Computed values

formula	case	functional	remark	result
amorphous SiO2 with 4.1 OH per nm²	reaction C6H15Si* + H2 → C6H16Si + H* at a full inhibitor layer of butyl(dimethylamino)dimethylsilane (bound by SiMe2(nBu)(NMe2) + H* → SiC6H15* + C2H7N; 2.1 per nm²), 1.45 nm² cell	r²SCAN+rVV10	one patch of a glass that a learned potential made; the slab has a lower form	Bader charge of the reacting O atom at the transition state -1.54 e; Bader charge of the reacting Si atom at the transition state 2.92 e
aminated monoclinic HfO2(001) with 3.8 × 10¹⁴ cm⁻² bridging NH2 and 3.8 × 10¹⁴ cm⁻² bridging OH	reaction Hf(NMe2)4 → HfC8H24N4(H)* (in which the surface's O-H bond parts, with what it took from the surface in brackets; Hf(NMe2)4 = tetrakis(dimethylamido)hafnium), 1.06 nm² cell	r²SCAN+rVV10	crowded by its periodic images; the slab has a lower form	Bader charge of the reacting O atom at the transition state -1.32 e; Bader charge of the reacting H atom at the transition state 0.56 e; Bader charge of the reacting N atom at the transition state -1.23 e